EAM (force field) predicts that Au$_5$Pt$_4$ (space group I4/mmm) has an elastic constant C44 of 46.38 GPa, a Poisson's ratio (Hill average) of 0.391, a longitudinal speed of sound in a polycrystal of 3.233 km/s, a transverse speed of sound in a polycrystal of 1.366 km/s and an elastic Debye temperature of 178.3 K.